{"formula": "silver orthovanadate (Ag3VO4)", "sg": "C2/c, #15", "xc": "r2SCAN", "remark": "doubtful: two programs disagree under PBEsol", "maximum distance from Ag to its first-shell neighbors [angstrom]": 2.388}
{"formula": "MoAg", "sg": "Cmmm, #65", "case": "biaxial ε_∥ = -2.4%, (010) plane", "xc": "PBEsol", "maximum distance from Ag to its first-shell neighbors [angstrom]": 2.937, "ε_⊥ (normal to the (010) plane) [%]": 3.389}
{"formula": "beta-silver telluride", "case": "biaxial ε_∥ = -1.5%, (010) plane", "xc": "PBEsol", "maximum distance from Ag to its first-shell neighbors [angstrom]": 3.124, "ε_⊥ (normal to the (010) plane) [%]": 1.815}
{"formula": "AuAgSn8", "sg": "C222, #21", "xc": "PBEsol", "maximum distance from Ag to its first-shell neighbors [angstrom]": 2.898}
{"formula": "Ag3Cu3Bi2", "sg": "Pmm2, #25", "case": "biaxial ε_∥ = +3%, (001) plane", "xc": "PBE", "maximum distance from Ag to its first-shell neighbors [angstrom]": 3.161, "ε_⊥ (normal to the (001) plane) [%]": -5.325}
{"formula": "InAg3O2", "sg": "Cmce, #64", "xc": "PBEsol", "maximum distance from Ag to its first-shell neighbors [angstrom]": 2.062}
{"formula": "Ag5CuSn2", "sg": "Pm, #6", "case": "uniaxially strained by -2.4% along [001]", "xc": "PBE", "maximum distance from Ag to its first-shell neighbors [angstrom]": 3.103, "mean lateral strain ε_lat [%]": 0.862}
{"formula": "Ag5NiSn2", "sg": "Pmmn, #59", "case": "biaxial ε_∥ = +0.8%, (100) plane", "xc": "PBEsol", "maximum distance from Ag to its first-shell neighbors [angstrom]": 3.125, "ε_⊥ (normal to the (100) plane) [%]": -0.882}
{"formula": "silver niobate (AgNbO3)", "sg": "Cmcm, #63", "xc": "PBEsol", "maximum distance from Ag to its first-shell neighbors [angstrom]": 2.905}
{"formula": "Pt2NiAg2Cu7", "sg": "Pmmm", "case": "at 4 GPa", "xc": "PBEsol", "maximum distance from Ag to its first-shell neighbors [angstrom]": 2.721, "(V − V_0)/V_0 [%]": -2.096}
{"formula": "LiAgGeO3", "sg": "Pmm2, #25", "case": "uniaxially strained by +0.5% along [001]", "xc": "PBE", "maximum distance from Ag to its first-shell neighbors [angstrom]": 2.509, "mean lateral strain ε_lat [%]": -0.090}
{"formula": "Ag3Cu3Sn2", "sg": "Pmm2, #25", "case": "biaxial ε_∥ = -3%, (001) plane", "xc": "PBEsol", "maximum distance from Ag to its first-shell neighbors [angstrom]": 3.173, "ε_⊥ (normal to the (001) plane) [%]": 4.970}